{"compound": "HF on fluorinated monoclinic HfO₂(-111) with 18.3 F/nm²", "system": "adsorbed as the whole molecule, 0.76 per square nanometre", "method": "RPA@PBEsol//r2SCAN+rVV10", "remark": "not checked against measurements; the surface is metastable, as it has a lower form; a bond of the surface opens", "binding energy to the surface (negative if bound) [eV]": -0.64}
{"compound": "atomic O adsorbed on α-cristobalite SiO2(101) with 4.9 F per nm²", "system": "coverage of 0.61 nm⁻²", "method": "ωB97M-V//r2SCAN+rVV10", "remark": "not checked against measurements; a bond of the surface opens", "binding energy to the surface (negative if bound) [eV]": -0.96, "adsorption energy E_ads, with ½ E(O₂) as the adsorbate reference [eV]": 1.71}